DFT results

Q: What does r²SCAN+rVV10 + harmonic transition-state theory on rescaled r²SCAN geometries and vibrations give for O migration by the interstitial mechanism in Pd2Si in P-62m (in the fastest direction, along [001]) (remark: not checked against measurements; one saddle of the network is mostly a move of host atoms, with an assumed prefactor; reaching this path from the most stable site may cost more)?
A: The common logarithm of the diffusion constant in m² s⁻¹ at 100 °C is -21.0, the common logarithm of the diffusion constant in m² s⁻¹ at 400 °C is -14.7, the common logarithm of the diffusion constant in m² s⁻¹ at 800 °C is -11.8, the diffusion activation energy Q (from the slope of the Arrhenius plot at 400 °C) is 1.05 eV and the log10 of the diffusion pre-exponential factor D0 (m²/s) at 400 °C is -6.9.

Q: What does RPBE + harmonic transition-state theory on rescaled r²SCAN geometries and vibrations give for O migration by the interstitial mechanism in PtAl2 in Fm-3m (remark: not checked against measurements; a lower, broken-up form of the interstitial isn't counted)?
A: The common logarithm of the diffusion constant in m² s⁻¹ at 100 °C is -9.8, the common logarithm of the diffusion constant in m² s⁻¹ at 400 °C is -8.6, the common logarithm of the diffusion constant in m² s⁻¹ at 800 °C is -8.1, the diffusion activation energy Q (from the slope of the Arrhenius plot at 400 °C) is 0.19 eV and the log10 of the diffusion pre-exponential factor D0 (m²/s) at 400 °C is -7.2.

Q: What does r²SCAN + harmonic transition-state theory give for hydrogen diffusing interstitially in RuO₂ in P4₂/mnm (slowest axis, which lies in the (001) plane, without tunneling correction) (remark: not checked against measurements; run without spin, though r2SCAN would give the crystal moments)?
A: The common logarithm of the diffusion constant in m² s⁻¹ at 100 °C is -23.0, the common logarithm of the diffusion constant in m² s⁻¹ at 400 °C is -15.5, the common logarithm of the diffusion constant in m² s⁻¹ at 800 °C is -11.9, the diffusion activation energy Q (from the slope of the Arrhenius plot at 400 °C) is 1.26 eV and the log10 of the diffusion pre-exponential factor D0 (m²/s) at 400 °C is -6.0.

Q: What does PBEsol + harmonic transition-state theory on rescaled r²SCAN geometries and vibrations give for one additional F atom incorporated in an amorphous MoN matrix (mean across supercells, quantum tunneling not included) (remark: not checked against measurements; a most stable site has a host atom moved to another place, and a lower one may have been missed; for H in metallic glasses such barriers are mostly above the measured ones; a learned potential made the glass; may be off by several orders of magnitude)?
A: The log10 diff. coeff. (m²/s) at 25 °C is -52.2, the log10 diff. coeff. (m²/s) at 100 °C is -43.1 and the log10 diff. coeff. (m²/s) at 400 °C is -27.0.

Task: estimate the RPBE + harmonic transition-state theory on rescaled r²SCAN geometries and vibrations result for chlorine diffusing interstitially in RuAl in Pm-3m (remark: not checked against measurements; the small cell strains the saddle, raising its energy; most of the impurity would be trapped at vacancies, so a measured diffusivity would be lower).
Answer: common logarithm of the diffusion constant in m² s⁻¹ at 100 °C -22.5, common logarithm of the diffusion constant in m² s⁻¹ at 400 °C -15.3, common logarithm of the diffusion constant in m² s⁻¹ at 800 °C -11.9, diffusion activation energy Q (from the slope of the Arrhenius plot at 400 °C) 1.21 eV and log10 of the diffusion pre-exponential factor D0 (m²/s) at 400 °C -6.3

Task: estimate the PBEsol + harmonic transition-state theory on rescaled r²SCAN geometries and vibrations result for hydrogen diffusing interstitially in NiAl in Pm-3m (tunneling neglected) (remark: not checked against measurements).
Answer: common logarithm of the diffusion constant in m² s⁻¹ at 100 °C -14.1, common logarithm of the diffusion constant in m² s⁻¹ at 400 °C -10.6, common logarithm of the diffusion constant in m² s⁻¹ at 800 °C -9.0, diffusion activation energy Q (from the slope of the Arrhenius plot at 400 °C) 0.58 eV and log10 of the diffusion pre-exponential factor D0 (m²/s) at 400 °C -6.2

Q: What does RPBE + harmonic transition-state theory on rescaled r²SCAN geometries and vibrations give for one additional O atom incorporated in an amorphous Ta₄N matrix (mean across supercells, quantum tunneling not included) (remark: not checked against measurements; a most stable site has a host atom moved to another place, and a lower one may have been missed; for H in metallic glasses such barriers are mostly above the measured ones; a learned potential made the glass; may be off by several orders of magnitude)?
A: The log10 diff. coeff. (m²/s) at 25 °C is -37.9, the log10 diff. coeff. (m²/s) at 100 °C is -31.6 and the log10 diff. coeff. (m²/s) at 400 °C is -20.5.

Q: What does r²SCAN+rVV10 + harmonic transition-state theory on rescaled r²SCAN geometries and vibrations give for fluorine diffusing interstitially in Ti in P6₃/mmc (slowest diffusion direction, almost isotropic) (remark: not checked against measurements)?
A: The common logarithm of the diffusion constant in m² s⁻¹ at 100 °C is -27.4, the common logarithm of the diffusion constant in m² s⁻¹ at 400 °C is -17.9, the common logarithm of the diffusion constant in m² s⁻¹ at 800 °C is -13.5, the diffusion activation energy Q (from the slope of the Arrhenius plot at 400 °C) is 1.59 eV and the log10 of the diffusion pre-exponential factor D0 (m²/s) at 400 °C is -6.1.

Task: estimate the PBEsol + harmonic transition-state theory on rescaled r²SCAN geometries and vibrations result for oxygen diffusing interstitially in CuAl₂ in I4/mcm (fastest direction: [001]) (remark: not checked against measurements).
Answer: common logarithm of the diffusion constant in m² s⁻¹ at 100 °C -21.9, common logarithm of the diffusion constant in m² s⁻¹ at 400 °C -14.8, common logarithm of the diffusion constant in m² s⁻¹ at 800 °C -11.5, diffusion activation energy Q (from the slope of the Arrhenius plot at 400 °C) 1.18 eV and log10 of the diffusion pre-exponential factor D0 (m²/s) at 400 °C -6.0

Q: What does RPBE + harmonic transition-state theory on rescaled r²SCAN geometries and vibrations give for N migration by the interstitial mechanism in Ni3Si in Pm-3m (remark: not checked against measurements; reaching this path from the most stable site may cost more)?
A: The common logarithm of the diffusion constant in m² s⁻¹ at 100 °C is -19.4, the common logarithm of the diffusion constant in m² s⁻¹ at 400 °C is -13.2, the common logarithm of the diffusion constant in m² s⁻¹ at 800 °C is -10.4, the diffusion activation energy Q (from the slope of the Arrhenius plot at 400 °C) is 1.03 eV and the log10 of the diffusion pre-exponential factor D0 (m²/s) at 400 °C is -5.5.

Q: What does r²SCAN+rVV10 + harmonic transition-state theory on rescaled r²SCAN geometries and vibrations give for hydrogen diffusing interstitially in RhSi in Pnma (near-isotropic, value for the fastest direction, excluding tunneling) (remark: not checked against measurements)?
A: The common logarithm of the diffusion constant in m² s⁻¹ at 100 °C is -12.2, the common logarithm of the diffusion constant in m² s⁻¹ at 400 °C is -9.4, the common logarithm of the diffusion constant in m² s⁻¹ at 800 °C is -8.3, the diffusion activation energy Q (from the slope of the Arrhenius plot at 400 °C) is 0.44 eV and the log10 of the diffusion pre-exponential factor D0 (m²/s) at 400 °C is -6.1.

Q: What does RPBE + harmonic transition-state theory on rescaled r²SCAN geometries and vibrations give for one additional H atom incorporated in an amorphous MoN matrix (mean across supercells, quantum tunneling not included) (remark: not checked against measurements; an unconverged hop may be higher; for H in metallic glasses such barriers are mostly above the measured ones; a learned potential made the glass; may be off by several orders of magnitude)?
A: The log10 diff. coeff. (m²/s) at 25 °C is -27.0, the log10 diff. coeff. (m²/s) at 100 °C is -22.9 and the log10 diff. coeff. (m²/s) at 400 °C is -15.5.

Task: estimate the PBEsol + harmonic transition-state theory on rescaled r²SCAN geometries and vibrations result for carbon diffusing interstitially in Ru in P6₃/mmc (fastest direction: [001]) (remark: the same calculation in r2SCAN missed its lab check on diffusivities).
Answer: common logarithm of the diffusion constant in m² s⁻¹ at 100 °C -27.8, common logarithm of the diffusion constant in m² s⁻¹ at 400 °C -18.2, common logarithm of the diffusion constant in m² s⁻¹ at 800 °C -13.7, diffusion activation energy Q (from the slope of the Arrhenius plot at 400 °C) 1.61 eV and log10 of the diffusion pre-exponential factor D0 (m²/s) at 400 °C -6.1

Q: What does RPBE + harmonic transition-state theory on rescaled r²SCAN geometries and vibrations give for one additional O atom incorporated in an amorphous Ti₃₅Al₁₅N₅₀ matrix (mean across supercells, quantum tunneling not included) (remark: not checked against measurements; the glass itself settled at a saddle, which makes this unsure; a most stable site has a host atom moved to another place, and a lower one may have been missed; leaves out a cell with no converged saddle; for H in metallic glasses such barriers are mostly above the measured ones; a learned potential made the glass; may be off by several orders of magnitude)?
A: The log10 diff. coeff. (m²/s) at 25 °C is -55.5, the log10 diff. coeff. (m²/s) at 100 °C is -45.6 and the log10 diff. coeff. (m²/s) at 400 °C is -28.2.

Task: estimate the PBEsol + harmonic transition-state theory on rescaled r²SCAN geometries and vibrations result for an extra O atom in amorphous Ta50Si20N30 (mean over cells, no tunneling) (remark: not checked against measurements; the glass itself settled at a site, which makes this unsure; for H in metallic glasses such barriers are mostly above the measured ones; a learned potential made the glass; may be off by several orders of magnitude).
Answer: log10 diff. coeff. (m²/s) at 25 °C -43.3, log10 diff. coeff. (m²/s) at 100 °C -35.9 and log10 diff. coeff. (m²/s) at 400 °C -22.9

Q: What does PBEsol + harmonic transition-state theory on rescaled r²SCAN geometries and vibrations give for argon diffusing interstitially in Al₃Sc in Pm-3m (stable configuration: substitutional Ar on the Al sublattice plus the ejected Al atom) (remark: not checked against measurements; the small cell strains the interstitial, raising its energy; most of the impurity would be trapped at vacancies, so a measured diffusivity would be lower)?
A: The common logarithm of the diffusion constant in m² s⁻¹ at 100 °C is -26.7, the common logarithm of the diffusion constant in m² s⁻¹ at 400 °C is -17.9, the common logarithm of the diffusion constant in m² s⁻¹ at 800 °C is -13.9, the diffusion activation energy Q (from the slope of the Arrhenius plot at 400 °C) is 1.46 eV and the log10 of the diffusion pre-exponential factor D0 (m²/s) at 400 °C is -7.0.

Q: What does PBEsol + harmonic transition-state theory on rescaled r²SCAN geometries and vibrations give for hydrogen diffusing interstitially in WC in P-6m2 (slowest axis, which lies in the (001) plane, without tunneling correction) (remark: not checked against measurements)?
A: The common logarithm of the diffusion constant in m² s⁻¹ at 100 °C is -25.2, the common logarithm of the diffusion constant in m² s⁻¹ at 400 °C is -16.6, the common logarithm of the diffusion constant in m² s⁻¹ at 800 °C is -12.6, the diffusion activation energy Q (from the slope of the Arrhenius plot at 400 °C) is 1.44 eV and the log10 of the diffusion pre-exponential factor D0 (m²/s) at 400 °C is -5.8.

Task: estimate the RPBE + harmonic transition-state theory on rescaled r²SCAN geometries and vibrations result for sulfur diffusing interstitially in TiAl in P4/mmm (fastest direction: [001]) (remark: not checked against measurements; run without spin, though r2SCAN would give the crystal moments; most of the impurity would be trapped at vacancies, so a measured diffusivity would be lower).
Answer: common logarithm of the diffusion constant in m² s⁻¹ at 100 °C -29.6, common logarithm of the diffusion constant in m² s⁻¹ at 400 °C -18.8, common logarithm of the diffusion constant in m² s⁻¹ at 800 °C -13.7, diffusion activation energy Q (from the slope of the Arrhenius plot at 400 °C) 1.80 eV and log10 of the diffusion pre-exponential factor D0 (m²/s) at 400 °C -5.3

Task: estimate the r²SCAN+rVV10 + harmonic transition-state theory on rescaled r²SCAN geometries and vibrations result for C migration by the interstitial mechanism in W in Im-3m (remark: the same calculation in r2SCAN missed its lab check on diffusivities).
Answer: common logarithm of the diffusion constant in m² s⁻¹ at 100 °C -28.5, common logarithm of the diffusion constant in m² s⁻¹ at 400 °C -18.8, common logarithm of the diffusion constant in m² s⁻¹ at 800 °C -14.2, diffusion activation energy Q (from the slope of the Arrhenius plot at 400 °C) 1.63 eV and log10 of the diffusion pre-exponential factor D0 (m²/s) at 400 °C -6.6

Task: estimate the RPBE + harmonic transition-state theory on rescaled r²SCAN geometries and vibrations result for nitrogen diffusing interstitially in TiSi₂ in Fddd (a < b < c setting, along [001], the slowest diffusion direction) (remark: not checked against measurements).
Answer: common logarithm of the diffusion constant in m² s⁻¹ at 100 °C -18.2, common logarithm of the diffusion constant in m² s⁻¹ at 400 °C -13.0, common logarithm of the diffusion constant in m² s⁻¹ at 800 °C -10.6, diffusion activation energy Q (from the slope of the Arrhenius plot at 400 °C) 0.86 eV and log10 of the diffusion pre-exponential factor D0 (m²/s) at 400 °C -6.6

Q: What does RPBE + harmonic transition-state theory on rescaled r²SCAN geometries and vibrations give for carbon diffusing interstitially in Pt in Fm-3m (remark: the same calculation in r2SCAN missed its lab check on diffusivities; run without spin, though r2SCAN would give the crystal moments)?
A: The common logarithm of the diffusion constant in m² s⁻¹ at 100 °C is -20.1, the common logarithm of the diffusion constant in m² s⁻¹ at 400 °C is -13.9, the common logarithm of the diffusion constant in m² s⁻¹ at 800 °C is -11.0, the diffusion activation energy Q (from the slope of the Arrhenius plot at 400 °C) is 1.03 eV and the log10 of the diffusion pre-exponential factor D0 (m²/s) at 400 °C is -6.2.

Task: estimate the RPBE + harmonic transition-state theory on rescaled r²SCAN geometries and vibrations result for fluorine diffusing interstitially in WN in Pm-3m (stable configuration: substitutional F on the N sublattice plus the ejected N atom) (remark: not checked against measurements; the lowest interstitial has a host atom off its site, which may take a high barrier to reach; in the undisturbed crystal it would dissolve less, bind to vacancies much more strongly and perhaps move faster; a lower path may have been missed; most of the impurity would be trapped at vacancies, so a measured diffusivity would be lower; reaching this path from the most stable site may cost more).
Answer: common logarithm of the diffusion constant in m² s⁻¹ at 100 °C -64.5, common logarithm of the diffusion constant in m² s⁻¹ at 400 °C -38.9, common logarithm of the diffusion constant in m² s⁻¹ at 800 °C -27.1, diffusion activation energy Q (from the slope of the Arrhenius plot at 400 °C) 4.24 eV and log10 of the diffusion pre-exponential factor D0 (m²/s) at 400 °C -7.2

Q: What does r²SCAN + harmonic transition-state theory give for carbon diffusing interstitially in IrSi in Pnma ([010] direction, where diffusivity is lowest) (remark: not checked against measurements)?
A: The common logarithm of the diffusion constant in m² s⁻¹ at 100 °C is -27.7, the common logarithm of the diffusion constant in m² s⁻¹ at 400 °C is -18.1, the common logarithm of the diffusion constant in m² s⁻¹ at 800 °C is -13.7, the diffusion activation energy Q (from the slope of the Arrhenius plot at 400 °C) is 1.59 eV and the log10 of the diffusion pre-exponential factor D0 (m²/s) at 400 °C is -6.2.

Task: estimate the RPBE + harmonic transition-state theory on rescaled r²SCAN geometries and vibrations result for hydrogen diffusing interstitially in TiAl₃ in I4/mmm (along [001], the slowest diffusion direction, tunneling neglected) (remark: not checked against measurements).
Answer: common logarithm of the diffusion constant in m² s⁻¹ at 100 °C -17.2, common logarithm of the diffusion constant in m² s⁻¹ at 400 °C -11.8, common logarithm of the diffusion constant in m² s⁻¹ at 800 °C -9.4, diffusion activation energy Q (from the slope of the Arrhenius plot at 400 °C) 0.88 eV and log10 of the diffusion pre-exponential factor D0 (m²/s) at 400 °C -5.2

Task: estimate the r²SCAN + harmonic transition-state theory result for one additional H atom incorporated in an amorphous TaN matrix (mean across supercells, quantum tunneling not included) (remark: not checked against measurements; for H in metallic glasses such barriers are mostly above the measured ones; a learned potential made the glass; may be off by several orders of magnitude).
Answer: log10 diff. coeff. (m²/s) at 25 °C -28.2, log10 diff. coeff. (m²/s) at 100 °C -23.8 and log10 diff. coeff. (m²/s) at 400 °C -15.9

Q: What does RPBE + harmonic transition-state theory on rescaled r²SCAN geometries and vibrations give for chlorine diffusing interstitially in NiSi in Pnma (in its stable configuration Cl displaces Si and occupies its site, along [010], where diffusion is fastest) (remark: not checked against measurements; the small cell strains the interstitial, raising its energy; the small cell strains the saddle, raising its energy; one saddle of the network is mostly a move of host atoms, with an assumed prefactor; an unconverged hop may be higher; a lower path may have been missed; most of the impurity would be trapped at vacancies, so a measured diffusivity would be lower; reaching this path from the most stable site may cost more)?
A: The common logarithm of the diffusion constant in m² s⁻¹ at 100 °C is -26.4, the common logarithm of the diffusion constant in m² s⁻¹ at 400 °C is -17.7, the common logarithm of the diffusion constant in m² s⁻¹ at 800 °C is -13.6, the diffusion activation energy Q (from the slope of the Arrhenius plot at 400 °C) is 1.47 eV and the log10 of the diffusion pre-exponential factor D0 (m²/s) at 400 °C is -6.7.

Q: What does PBEsol + harmonic transition-state theory on rescaled r²SCAN geometries and vibrations give for one additional O atom incorporated in an amorphous WN matrix (mean across supercells, quantum tunneling not included) (remark: not checked against measurements; the glass itself settled at a site, which makes this unsure; one hop may have a higher saddle; an unconverged hop may be higher; mostly host atoms move at a saddle, so the prefactor is poor; leaves out a cell with no converged saddle; for H in metallic glasses such barriers are mostly above the measured ones; a learned potential made the glass; may be off by several orders of magnitude)?
A: The log10 diff. coeff. (m²/s) at 25 °C is -37.5, the log10 diff. coeff. (m²/s) at 100 °C is -31.3 and the log10 diff. coeff. (m²/s) at 400 °C is -20.3.

Q: What does r²SCAN + harmonic transition-state theory give for one additional F atom incorporated in an amorphous WSi₂ matrix (mean across supercells, quantum tunneling not included) (remark: not checked against measurements; a cell of the glass isn't fully settled; a most stable site has a host atom moved to another place, and a lower one may have been missed; an unconverged hop may be higher; for H in metallic glasses such barriers are mostly above the measured ones; a learned potential made the glass; may be off by several orders of magnitude)?
A: The log10 diff. coeff. (m²/s) at 25 °C is -45.7, the log10 diff. coeff. (m²/s) at 100 °C is -37.9 and the log10 diff. coeff. (m²/s) at 400 °C is -24.1.

Q: What does r²SCAN + harmonic transition-state theory give for one additional N atom incorporated in an amorphous TiSi matrix (mean across supercells, quantum tunneling not included) (remark: not checked against measurements; a site's energy may be too low, if the glass itself settled; mostly host atoms move at a saddle, so the prefactor is poor; for H in metallic glasses such barriers are mostly above the measured ones; a learned potential made the glass; may be off by several orders of magnitude)?
A: The log10 diff. coeff. (m²/s) at 25 °C is -46.4, the log10 diff. coeff. (m²/s) at 100 °C is -38.4 and the log10 diff. coeff. (m²/s) at 400 °C is -24.3.

Task: estimate the r²SCAN + harmonic transition-state theory result for one additional O atom incorporated in an amorphous Ti₄₂Si₈N₅₀ matrix (mean across supercells, quantum tunneling not included) (remark: not checked against measurements; a saddle's energy may be too low, if the glass itself settled; for H in metallic glasses such barriers are mostly above the measured ones; a learned potential made the glass; may be off by several orders of magnitude).
Answer: log10 diff. coeff. (m²/s) at 25 °C -53.9, log10 diff. coeff. (m²/s) at 100 °C -44.4 and log10 diff. coeff. (m²/s) at 400 °C -27.5

Q: What does RPBE + harmonic transition-state theory on rescaled r²SCAN geometries and vibrations give for H migration by the interstitial mechanism in V2AlC in P63/mmc (no tunneling, in the fastest direction, within the (001) plane) (remark: not checked against measurements)?
A: The common logarithm of the diffusion constant in m² s⁻¹ at 100 °C is -11.9, the common logarithm of the diffusion constant in m² s⁻¹ at 400 °C is -9.4, the common logarithm of the diffusion constant in m² s⁻¹ at 800 °C is -8.3, the diffusion activation energy Q (from the slope of the Arrhenius plot at 400 °C) is 0.41 eV and the log10 of the diffusion pre-exponential factor D0 (m²/s) at 400 °C is -6.3.

Q: What does RPBE + harmonic transition-state theory on rescaled r²SCAN geometries and vibrations give for hydrogen diffusing interstitially in Ti₂CN in I4₁/amd (slowest axis, which lies in the (001) plane, without tunneling correction) (remark: not checked against measurements; most of the impurity would be trapped at vacancies, so a measured diffusivity would be lower)?
A: The common logarithm of the diffusion constant in m² s⁻¹ at 100 °C is -12.4, the common logarithm of the diffusion constant in m² s⁻¹ at 400 °C is -9.9, the common logarithm of the diffusion constant in m² s⁻¹ at 800 °C is -8.8, the diffusion activation energy Q (from the slope of the Arrhenius plot at 400 °C) is 0.41 eV and the log10 of the diffusion pre-exponential factor D0 (m²/s) at 400 °C is -6.8.